amorphous oxide of Ga and Zn in the atomic ratio 1:1, H atom (of a hydroxyl; nearest O at 0.967 and 2.52 Å; its O has Ga at 1.87 Å (which has 4 O), Zn at 2.04 Å (4 O)) at an O vacancy holding two H (charge +2; as one H on metal and a hydroxyl; the missing O was bonded to 2 Ga and 1 Zn; nearest metals Zn at 1.7 Å, Ga at 1.8 Å, Ga at 3.0 Å, Ga at 3.1 Å and Ga at 3.6 Å) by DFT-r2SCAN (remark: such values missed their lab check, which had only other elements; a learned potential made the glass; includes a lasting rearrangement of the glass) => quadrupole coupling C_Q of ²H 0.300 MHz, field-gradient asymmetry η 0.06
amorphous oxide of In and Zn in the atomic ratio 2:1, H atom (of a hydroxyl; nearest O at 1.023 and 1.52 Å; its O has Zn at 2.12 Å (which has 4 O), In at 2.13 Å (5 O), In at 2.25 Å (6 O)) at interstitial H (charge +1; as a hydroxyl; nearest metals In at 2.6 Å, In at 2.7 Å, In at 2.7 Å, Zn at 2.8 Å and In at 2.9 Å) by LAK on r2SCAN geometries (remark: such values missed their lab check, which had only other elements; a learned potential made the glass; includes a lasting rearrangement of the glass) => quadrupole coupling C_Q of ²H 0.139 MHz, field-gradient asymmetry η 0.03
amorphous oxide of In and Ga in the atomic ratio 2:1, H atom (of a hydroxyl; nearest O at 0.971 and 2.48 Å; its O has Ga at 2.04 Å (which has 6 O), In at 2.32 Å (5 O), In at 2.39 Å (6 O)) at interstitial H (charge +1; as a hydroxyl; nearest metals Ga at 2.4 Å, In at 2.6 Å, Ga at 2.9 Å, In at 2.9 Å and In at 3.1 Å) by HSE06 on r2SCAN geometries (remark: such values missed their lab check, which had only other elements; a learned potential made the glass) => quadrupole coupling C_Q of ²H 0.288 MHz, field-gradient asymmetry η 0.04
amorphous indium gallium zinc oxide with an atomic ratio of In:Ga:Zn = 10:1:1, H atom (neighbours Ga at 1.63 Å (which has 4 O); nearest O at 2.56 and 2.61 Å) at interstitial H (charge -1; as H on metal; nearest metals Ga at 1.6 Å, In at 2.9 Å, In at 3.1 Å, Zn at 3.2 Å and In at 3.3 Å) by DFT-r2SCAN (remark: such values missed their lab check, which had only other elements; a learned potential made the glass; the structure isn't a minimum in HSE06; usually not the lowest form at this charge) => quadrupole coupling C_Q of ²H 0.059 MHz, field-gradient asymmetry η 0.04
amorphous oxide of Ga and Zn in the atomic ratio 1:2, H atom (of a hydroxyl; nearest O at 0.973 and 1.97 Å; its O has Zn at 1.88 Å (which has 4 O), Zn at 1.90 Å (3 O)) at interstitial H (charge -1; as a hydroxyl; nearest metals Zn at 2.4 Å, Zn at 2.4 Å, Ga at 2.5 Å, Zn at 2.9 Å and Zn at 3.1 Å) by DFT-r2SCAN (remark: such values missed their lab check, which had only other elements; a learned potential made the glass; metals trap two of the electrons, and in HSE06 such forms are almost never as stable as charge +1; includes a lasting rearrangement of the glass) => quadrupole coupling C_Q of ²H 0.266 MHz, field-gradient asymmetry η 0.05
amorphous In-Zn oxide (In:Zn = 1:2), H atom (of a hydroxyl; nearest O at 0.968 and 2.25 Å; its O has Zn at 1.96 Å (which has 5 O), Zn at 2.02 Å (4 O), Zn at 2.03 Å (4 O)) at interstitial H (charge +1; as a hydroxyl; nearest metals Zn at 2.5 Å, Zn at 2.6 Å, Zn at 2.6 Å, Zn at 2.7 Å and Zn at 2.9 Å) by HSE06 on r2SCAN geometries (remark: such values missed their lab check, which had only other elements; a learned potential made the glass) => quadrupole coupling C_Q of ²H 0.290 MHz, field-gradient asymmetry η 0.02
amorphous oxide of Ga and Zn in the atomic ratio 5:1, H atom (neighbours Ga at 1.56 Å (which has 3 O); nearest O at 2.44 and 2.55 Å) at an O vacancy with one H 2.9 Å away (charge -1; as H on metal; the missing O was bonded to 3 Ga; the metals nearest to the vacant site are Ga at 1.6 Å, Ga at 1.6 Å, Ga at 2.1 Å, Ga at 3.4 Å and Ga at 3.4 Å) by LAK on r2SCAN geometries (remark: such values missed their lab check, which had only other elements; a learned potential made the glass; metals trap two of the electrons) => quadrupole coupling C_Q of ²H 0.073 MHz, field-gradient asymmetry η 0.05
amorphous oxide of In and Ga in the atomic ratio 1:5, H atom (neighbours Ga at 1.66 Å (which has 4 O), Ga at 2.07 Å (5 O); nearest O at 2.46 and 2.68 Å) at an O vacancy holding two H (charge 0; as two H on metals; the missing O was bonded to 3 Ga; nearest metals Ga at 2.0 Å, Ga at 2.1 Å, Ga at 2.5 Å, Ga at 3.4 Å and In at 3.5 Å) by LAK on r2SCAN geometries (remark: such values missed their lab check, which had only other elements; a learned potential made the glass) => quadrupole coupling C_Q of ²H 0.051 MHz, field-gradient asymmetry η 0.47
amorphous oxide of In and Zn in the atomic ratio 1:5, H atom (of a hydroxyl; nearest O at 1.014 and 1.55 Å; its O has Zn at 1.94 Å (which has 4 O), Zn at 1.97 Å (4 O), Zn at 2.40 Å (4 O)) at interstitial H (charge +1; as a hydroxyl; nearest metals Zn at 2.3 Å, Zn at 2.4 Å, Zn at 2.5 Å, Zn at 2.6 Å and Zn at 3.1 Å) by LAK on r2SCAN geometries (remark: such values missed their lab check, which had only other elements; a learned potential made the glass) => quadrupole coupling C_Q of ²H 0.156 MHz, field-gradient asymmetry η 0.08
amorphous indium gallium zinc oxide with an atomic ratio of In:Ga:Zn = 1:4:1, H atom (neighbours Ga at 1.53 Å (which has 3 O); nearest O at 2.55 and 2.58 Å) at an O vacancy holding one H (charge -1; as H on metal; the missing O was bonded to 3 Ga; nearest metals Ga at 1.6 Å, Ga at 1.7 Å, Ga at 2.1 Å, Ga at 3.4 Å and Ga at 3.5 Å) by HSE06 on r2SCAN geometries (remark: such values missed their lab check, which had only other elements; a learned potential made the glass; metals trap two of the electrons, and in HSE06 such forms are almost never as stable as charge +1) => quadrupole coupling C_Q of ²H 0.081 MHz, field-gradient asymmetry η 0.05
amorphous indium gallium zinc oxide with an atomic ratio of In:Ga:Zn = 2:3:1, H atom (of a hydroxyl; nearest O at 1.022 and 1.50 Å; its O has Ga at 2.00 Å (which has 5 O), In at 2.14 Å (6 O)) at interstitial H (charge -1; as a hydroxyl; nearest metals In at 2.3 Å, Ga at 2.5 Å, Ga at 2.6 Å, Ga at 2.7 Å and Zn at 3.0 Å) by LAK on r2SCAN geometries (remark: such values missed their lab check, which had only other elements; a learned potential made the glass; metals trap two of the electrons, and in HSE06 such forms are almost never as stable as charge +1; includes a lasting rearrangement of the glass) => quadrupole coupling C_Q of ²H 0.138 MHz, field-gradient asymmetry η 0.14
amorphous oxide of Ga and Zn in the atomic ratio 2:1, H atom (neighbours Ga at 1.54 Å (which has 4 O); nearest O at 2.58 and 2.59 Å) at an O vacancy with one H 2.6 Å away (charge -1; as H on metal; the missing O was bonded to 3 Ga; the metals nearest to the vacant site are Ga at 1.4 Å, Ga at 1.6 Å, Ga at 2.2 Å, Ga at 3.4 Å and Zn at 3.4 Å) by DFT-r2SCAN (remark: such values missed their lab check, which had only other elements; a learned potential made the glass; metals trap two of the electrons) => quadrupole coupling C_Q of ²H 0.077 MHz, field-gradient asymmetry η 0.01